{"compound": "monoclinic HfTi2Ni3PdAs4", "space_group": "No. 6", "method": "r²SCAN", "first-neighbor distance r(Ni–As) [Å]": 2.30, "first-neighbor distance r(Pd–As) [Å]": 2.48, "first-neighbor distance r(Ti–As) [Å]": 2.50, "first-neighbor distance r(Hf–As) [Å]": 2.67}
{"compound": "tetragonal Tl2BiCuCl6", "space_group": "No. 107", "method": "r²SCAN+rVV10", "first-neighbor distance r(Cu–Cl) [Å]": 2.43, "first-neighbor distance r(Bi–Cl) [Å]": 2.68, "first-neighbor distance r(Tl–Cl) [Å]": 3.42}
{"compound": "trigonal KCdZnF6", "space_group": "No. 149", "method": "r²SCAN", "first-neighbor distance r(Zn–F) [Å]": 1.95, "first-neighbor distance r(Cd–F) [Å]": 2.20, "first-neighbor distance r(K–F) [Å]": 2.68}
{"compound": "monoclinic (C3H6O)(Br2)", "space_group": "No. 15", "method": "r²SCAN+rVV10", "first-neighbor distance r(C–H) [Å]": 1.09, "first-neighbor distance r(C–O) [Å]": 1.23, "closest Br–Br contact distance [Å]": 2.36}
{"compound": "orthorhombic SrSnO3", "space_group": "No. 20", "method": "r²SCAN", "first-neighbor distance r(Sn–O) [Å]": 2.04, "first-neighbor distance r(Sr–O) [Å]": 2.47}
{"compound": "trigonal Li2SnI6", "space_group": "No. 162", "method": "r²SCAN+rVV10", "first-neighbor distance r(Sn–I) [Å]": 2.88, "first-neighbor distance r(Li–I) [Å]": 2.95}
{"compound": "tetragonal BaAg2Ge2", "space_group": "No. 139", "method": "r²SCAN", "closest Ge–Ge contact distance [Å]": 2.51, "first-neighbor distance r(Ag–Ge) [Å]": 2.72, "first-neighbor distance r(Ba–Ge) [Å]": 3.51}
{"compound": "Ta2Ni3Ga", "space_group": "P63/mmc", "method": "r²SCAN", "closest Ni–Ni contact distance [Å]": 2.37, "first-neighbor distance r(Ni–Ga) [Å]": 2.41, "first-neighbor distance r(Ta–Ni) [Å]": 2.78}
{"compound": "rhombohedral Sc4CuAg2Al", "space_group": "No. 166", "method": "r²SCAN", "first-neighbor distance r(Sc–Cu) [Å]": 2.78, "first-neighbor distance r(Sc–Ag) [Å]": 2.84, "first-neighbor distance r(Sc–Al) [Å]": 2.97}
{"compound": "NaIn2UI6", "space_group": "R3", "method": "r²SCAN+U", "first-neighbor distance r(U–I) [Å]": 3.14, "first-neighbor distance r(Na–I) [Å]": 3.18, "first-neighbor distance r(In–I) [Å]": 3.47}
{"compound": "Ca2PdAuN", "space_group": "P4/mmm", "method": "r²SCAN", "first-neighbor distance r(Pd–N) [Å]": 1.99, "first-neighbor distance r(Ca–N) [Å]": 2.44, "first-neighbor distance r(Ca–Au) [Å]": 3.15}
{"compound": "tetragonal Y2Ni2Pt5Cu", "space_group": "No. 127", "method": "r²SCAN", "first-neighbor distance r(Ni–Pt) [Å]": 2.51, "first-neighbor distance r(Y–Ni) [Å]": 2.58, "first-neighbor distance r(Pt–Cu) [Å]": 2.75}
{"compound": "tetragonal SrMg2Ag2", "space_group": "No. 139", "method": "r²SCAN", "closest Ag–Ag contact distance [Å]": 2.80, "first-neighbor distance r(Mg–Ag) [Å]": 2.83, "first-neighbor distance r(Sr–Ag) [Å]": 3.44}
{"compound": "cubic Sr2AlOsO6", "space_group": "No. 225", "method": "r²SCAN", "first-neighbor distance r(Al–O) [Å]": 1.90, "first-neighbor distance r(Os–O) [Å]": 1.96, "first-neighbor distance r(Sr–O) [Å]": 2.73}
{"compound": "W3Mo", "space_group": "Immm", "method": "r²SCAN", "first-neighbor distance r(W–Mo) [Å]": 2.74}
{"compound": "orthorhombic Ba2BeNpSe5", "space_group": "No. 36", "method": "r²SCAN+rVV10", "first-neighbor distance r(Be–Se) [Å]": 2.16, "first-neighbor distance r(Np–Se) [Å]": 2.75, "first-neighbor distance r(Ba–Se) [Å]": 3.17}
{"compound": "tetragonal Mg8Zr", "space_group": "No. 139", "method": "r²SCAN", "closest Mg–Mg contact distance [Å]": 3.04, "first-neighbor distance r(Mg–Zr) [Å]": 3.07}
{"compound": "Rb2Ga2Te3", "space_group": "C2/m", "method": "r²SCAN+rVV10", "closest Ga–Ga contact distance [Å]": 2.44, "first-neighbor distance r(Ga–Te) [Å]": 2.69, "first-neighbor distance r(Rb–Te) [Å]": 3.52}
{"compound": "orthorhombic CaScNi2Ga", "space_group": "No. 44", "method": "r²SCAN", "first-neighbor distance r(Ni–Ga) [Å]": 2.43, "first-neighbor distance r(Ca–Ni) [Å]": 2.79, "first-neighbor distance r(Sc–Ni) [Å]": 2.80}
{"compound": "tetragonal TaNi3Al2", "space_group": "No. 123", "method": "r²SCAN", "first-neighbor distance r(Ni–Al) [Å]": 2.44, "first-neighbor distance r(Ta–Ni) [Å]": 2.70}
{"compound": "orthorhombic HoSCl", "space_group": "No. 59", "method": "r²SCAN+rVV10", "first-neighbor distance r(Ho–Cl) [Å]": 2.64, "first-neighbor distance r(Ho–S) [Å]": 2.69}
{"compound": "tetragonal CaNiPN", "space_group": "No. 129", "method": "r²SCAN", "first-neighbor distance r(P–N) [Å]": 1.64, "first-neighbor distance r(Ni–P) [Å]": 2.22, "first-neighbor distance r(Ca–N) [Å]": 2.37}
{"compound": "orthorhombic Am4O3Br4", "space_group": "No. 25", "method": "r²SCAN+rVV10", "first-neighbor distance r(Am–O) [Å]": 2.28, "first-neighbor distance r(Am–Br) [Å]": 3.05}
{"compound": "SrAg2In2", "space_group": "I4/mmm", "method": "r²SCAN", "closest Ag–Ag contact distance [Å]": 2.72, "first-neighbor distance r(Ag–In) [Å]": 2.83, "first-neighbor distance r(Sr–Ag) [Å]": 3.52}